Simulation summary

DFT (r2SCAN) predicts that trigonal Au2CaBaGe2 in P-3m1, No. 164 has a density of states at the Fermi level of 0.42 per eV per atom.
DFT (r2SCAN) gives Ti4Mn3Rh in Pmmm a density of states at the Fermi level of 0.59 per eV per atom.
DFT (r2SCAN) predicts that orthorhombic VTiAs in Pnma, No. 62 has a density of states at the Fermi level of 0.46 per eV per atom.
DFT (r2SCAN) gives orthorhombic Cu2MgBa6 in Immm, No. 71 a density of states at the Fermi level of 0.69 per eV per atom.
DFT (r2SCAN) predicts that Cu2AgAu in P4/mmm has a density of states at the Fermi level of 0.27 per eV per atom.
DFT (r2SCAN) predicts that full-Heusler Pd2MgSb has a density of states at the Fermi level of 0.30 per eV per atom.
DFT (r2SCAN) gives SrLa2Ga6 in P6/mmm a density of states at the Fermi level of 0.47 per eV per atom.
r2SCAN+rVV10 predicts that monoclinic ThLa2K3S6 in C2/m, No. 12 has a density of states at the Fermi level of 0.40 per eV per atom.
DFT (r2SCAN) predicts that tetragonal ZnCoLa2N in P4/mmm, No. 123 has a density of states at the Fermi level of 0.49 per eV per atom.
DFT (r2SCAN) predicts that rhombohedral Ag2Mg15La2 in R-3m, No. 166 has a density of states at the Fermi level of 0.52 per eV per atom.
DFT (r2SCAN) predicts that trigonal AuPt2 in P-3m1, No. 164 has a density of states at the Fermi level of 1.17 per eV per atom.
DFT (r2SCAN) predicts that HoCo2Ge2 in I4/mmm has a density of states at the Fermi level of 0.48 per eV per atom.
DFT (r2SCAN) predicts that rhombohedral Al2Cu15La2 in R-3m, No. 166 has a density of states at the Fermi level of 0.55 per eV per atom.
DFT (r2SCAN) predicts that TaPd5As in P4/mmm has a density of states at the Fermi level of 0.57 per eV per atom.
DFT (r2SCAN) gives CaNiRh in Imma a density of states at the Fermi level of 0.60 per eV per atom.
DFT (r2SCAN) gives tetragonal AlPrGe in I41md, No. 109 a density of states at the Fermi level of 0.058 per eV per atom.
DFT (r2SCAN) gives Mg5Pd4Ag in P4/mmm a density of states at the Fermi level of 0.34 per eV per atom.
DFT (r2SCAN) gives hexagonal Co6HfAs4 in P-6m2, No. 187 a density of states at the Fermi level of 0.32 per eV per atom.
DFT (r2SCAN) predicts that orthorhombic PrLiGe2 in Pnma, No. 62 has a density of states at the Fermi level of 0.27 per eV per atom.
DFT (r2SCAN) predicts that tetragonal In4ZnHf5 in P4/mmm, No. 123 has a density of states at the Fermi level of 0.58 per eV per atom.
DFT (r2SCAN) predicts that rhombohedral Ga2Pd7Sr3 in R-3m, No. 166 has a density of states at the Fermi level of 0.32 per eV per atom.
DFT (r2SCAN) predicts that TaFeB3 in Cmcm has a density of states at the Fermi level of 0.29 per eV per atom.
DFT (r2SCAN) predicts that Ta2Ru5As in Pbam has a density of states at the Fermi level of 0.34 per eV per atom.
DFT (r2SCAN) predicts that hcp Sc has a density of states at the Fermi level of 0.84 per eV per atom.